Simulation summary

* YbCsGeTe<sub>3</sub> (Cmcm): r2SCAN+rVV10 band center ε_4s − E<sub>F</sub> of occupied Ge states -8.29 eV, Ge 4p PDOS per atom integrated over occupied states 2.3, Te 5s PDOS per atom integrated over occupied states 1.7, band center ε_5s − E<sub>F</sub> of occupied Te states -11.33 eV, Te 5p PDOS per atom integrated over occupied states 4.5, band center ε_5p − E<sub>F</sub> of occupied Te states -2.75 eV
* Al<sub>4</sub>AuYGe<sub>2</sub> (R-3m): r2SCAN imaginary part of the interband dielectric function at 3 eV 16, imaginary part of the interband dielectric function at 5 eV 10